| Compound | System | Method | Remark | Result |
|---|---|---|---|---|
| bare TiN(100) | surface Ti atom (bonded to 5 N, and to O of the adsorbate; 0.1 Å below the adsorbate-free surface's top heavy atom; one of 3 alike) beside intact adsorbed Si(nPr)(OMe)3, coverage 0.56 per nm² | r²SCAN ΔSCF on r²SCAN+rVV10 geometries | its lab check passed, but had no case like this | titanium 2p3/2 core-electron binding energy shift (ΔCEBE) from the same level in the substrate 0.18 eV; initial-state contribution to the Ti 2p3/2 core-level shift relative to the substrate peak 0.27 eV; Ti 2p3/2 XPS shift due to final-state effects, measured from the substrate's own peak -0.09 eV |
| bare anatase TiO2(101) | surface Ti atom (bonded to 5 O, and to Cl of the adsorbate; 0.7 Å below the adsorbate-free surface's top heavy atom) beside reacted SiH2Cl2 (split into ClH2Si (on O and Ti) and Cl (on Ti)), coverage 0.86 per nm² | HSE06 ΔSCF on r²SCAN+rVV10 geometries | its lab check passed, but had no case like this; other products may be lower; less sure, as electrons probably drifted into a level that the hole pulls down; less sure for a transition metal in a compound | titanium 2p3/2 core-electron binding energy shift (ΔCEBE) from the same level in the substrate 0.12 eV |